We ran r²SCAN on the (111) surface of Ho2Ni2Cd3 in Cmmm (no spin) and found that its work function is 3.72 eV.